With PBEsol+D3(BJ), we obtain for ordered Ge$_{1.5}$Si$_{1.5}$N$_4$ (C2) (+1.6% isotropic strain within the (001) plane) (remark: doubtful) a harmonic average of the effective mass of holes over crystal directions of 1.418 mₑ.
With MACE-MPA-0 (machine-learned potential), we obtain for GeNbCSn (Pmm2) (remark: doubtful: it relaxed to a cell whose proportions differ from the given one's by over 8%) a B$_0$ of 72 GPa.
Calculations on ordered Mg$_{0.5}$Cd$_{0.5}$S$_{0.25}$Te$_{0.75}$ (Pmm2) with r²SCAN yield a CBM effective mass of 0.18 mₑ.
With PBEsol, we obtain for AlGa$_2$As$_3$ (P3m1) (+2.4% isotropic strain within the (0001) plane) an a of 4.092 Å, a unit-cell parameter c of 19.56 Å, a D$_{calc}$ of 4.580 g cm⁻³, an avg. NN distance r$_{NN}$ of 2.470 Å, a shortest As nearest-neighbour distance of 2.467 Å and a perpendicular strain ε$_⊥$ along the (0001) normal of -0.945 %.